Calculated properties

With r²SCAN+rVV10//rev-vdW-DF2, we obtain for the elementary step CH₃C(C)NC* → CH₃CC* + CN* on CoAl(110) with mixed Al/Co termination (remark: not checked against measurements; the energy of spin polarization is rev-vdW-DF2's; the program warned about an electronic state; the slab's lower magnetic state isn't used) a reaction energy (each species adsorbed separately) of -0.48 eV.
With rev-vdW-DF2//r²SCAN+rVV10, we obtain for the reaction O-H* + Ti(NMe2)4 → O-Ti(NMe2)3* + HNMe2 (Ti(NMe2)4 = tetrakis(dimethylamido)titanium) on model native oxide of Cu: Cu₂O(100), bridging OH coverage 5.6 per nm² (supercell area of 1.43 nm²) (remark: not checked against measurements) a reaction energy (from the separated reactants to the adsorbed products) of -1.35 eV, a reaction energy (from the separated reactants to the separated products) of -1.39 eV and a desorption energy of the gaseous product of -0.04 eV.
With rev-vdW-DF2//r²SCAN+rVV10, we obtain for the reaction Hf(NMe2)4 → C8H23HfN4* + H* (by C-H scission; Hf(NMe2)4 = tetrakis(dimethylamido)hafnium) at a full inhibitor layer of acetic acid (bound by AcOH → C2H3O2* + ½ H2; 6.8 per nm²) on Co (0001), bare (supercell area of 1.47 nm²) (remark: not checked against measurements; a product has no bond to the surface, and might desorb; the inhibitors move aside, over an unknown barrier) a reaction energy (from the separated reactants to the adsorbed products) of 0.52 eV.
With rev-vdW-DF2//r²SCAN+rVV10, we obtain for the reaction BuSH → SBu* + H* (by S-H scission; BuSH = butanethiol) on (0001) surface of ruthenium with all fcc hollow sites occupied by hydrogen atoms (supercell area of 1.01 nm²) (remark: not checked against measurements) a reaction energy (from the separated reactants to the adsorbed products) of 0.22 eV.
Calculations on the elementary step Al(CH₃)₂Cl* → Al(CH₃)Cl* + CH₃* on Al₃Sc(111) with mixed Al/Sc termination with RPBE//rev-vdW-DF2 (remark: this method puts whole depositions too far uphill) yield a reaction energy (each species adsorbed separately) of -0.05 eV.
With ωB97M-V//r²SCAN+rVV10, we obtain for the reaction O-H* + Mo(cht)(CO)3 → O-Mo(CO)3(cht·H)* (Mo(cht)(CO)3 = tricarbonyl(cycloheptatriene)molybdenum) on methylated a-SiO₂ (SiOCH model) with 2.8 Si-CH₃ and 1.4 OH per nm² (supercell area of 1.45 nm²) (remark: not checked against measurements; a structure isn't fully relaxed; one patch of a glass that a learned potential made; the slab may have a lower form) a reaction energy (from the separated reactants to the adsorbed products) of -0.79 eV.
With RPBE//rev-vdW-DF2, we obtain for the reaction Ir(CH3C(O)CC(CH3)O)* → Ir* + CH3C(O)CC(CH3)O* on Ir(211) (remark: this method puts whole depositions too far uphill) a reaction energy (each species adsorbed separately) of -0.65 eV.
With rev-vdW-DF2, we obtain for the dissociation of adsorbed C2 into 2 C adatoms on Mo(110) (remark: not checked against measurements) a reaction energy (each species adsorbed separately) of 0.13 eV.
Calculations on the reaction [C4H9S]* + Ru(tmm)(CO)3 → [C4H9S]Ru(tmm)(CO)2* + CO (Ru(tmm)(CO)3 = tricarbonyl(trimethylenemethane)ruthenium) at a full inhibitor layer of diethyl sulfide (bound by Et2S → C4H9S* + ½ H2; 2.7 per nm²) on Cu (111), bare (supercell area of 1.48 nm²) with rev-vdW-DF2//r²SCAN+rVV10 (remark: not checked against measurements; the separated products may be too high) yield a reaction energy (from the separated reactants to the separated products) of 0.89 eV.
With rev-vdW-DF2//r²SCAN+rVV10, we obtain for the etch step (*N)3Si(NH2) + HF(g) + HF(g) → (*N)2SiF(NH2) + *NH + HF(g) (HF breaking the Si-N back bond, with a second HF as the proton's relay) on Si₃N₄ (amorphous, surface NH₂: 4.3 nm⁻², surface NH: 4.3 nm⁻²) (reacting Si initially has N nearest neighbors at 1.72, 1.75, 1.77 and 1.77 Å and loses its bond to the one at 1.77 Å, 1.16 nm² cell) (remark: not checked against measurements; its edge-sharing tetrahedra may be unusually reactive; one patch of a glass that a learned potential made; one site of one small amorphous model; the surface is metastable, as it has a lower form) a reaction energy (from the separated reactants to the separated products) of -1.04 eV.
With r²SCAN+rVV10, we obtain for the reaction C2H5* → H* + C2H4(g) (β-hydride elimination; the group's β H atom goes to the Ge atom that bore the alkyl) at the two atoms of one dimer (Ge-C2H5 and Ge-H) on otherwise H-covered Si(001)-2×1, with its top layer of Ge (2.36 nm² cell) (remark: not checked against measurements) a reaction energy (to the separated products) of 1.54 eV.
Calculations on the reaction triazole → C2H2N3* + H* (by N-H scission; triazole = 1,2,4-triazole) on bare W(110) (1.13 nm² cell) with rev-vdW-DF2//r²SCAN+rVV10 (remark: not checked against measurements) yield a reaction energy (from the separated reactants to the adsorbed products, with the surface annealed) of -2.51 eV.
Calculations on the CH₂CC + O → CHCC + OH reaction with all species adsorbed on Ni(111) with optB88-vdW//rev-vdW-DF2 (remark: not checked against measurements) yield a reaction energy (each species adsorbed separately) of 0.41 eV.
Calculations on the reaction (CH3)3CNH* → (CH3)3CN* + H* on Si-terminated Mo5Si3(110) with r²SCAN+rVV10//rev-vdW-DF2 (remark: not checked against measurements) yield a reaction energy (each species adsorbed separately) of -0.34 eV.
With rev-vdW-DF2//r²SCAN+rVV10, we obtain for the reaction H2(g) + Br* → H* + HBr(g) (exchange with a surface group; the two bonds swap partners) at a surface Ge atom on Ge(111):Br (surface supercell of 1.25 nm²) (remark: not checked against measurements) a reaction energy (from the separated reactants to the separated products) of 0.70 eV, a reaction energy (from the separated reactants to the adsorbed products, before desorption) of 0.47 eV and a desorption energy of the gaseous product of 0.23 eV.
Calculations on H–H bond breaking (H₂* → 2 H*) on Rh(111) at an acac precoverage of 1.3 per nm² (1.57 nm² cell, acac: acetylacetonate) with rev-vdW-DF2 (remark: not checked against measurements; it may split as it lands) yield a reaction energy (each species adsorbed separately) of -0.57 eV.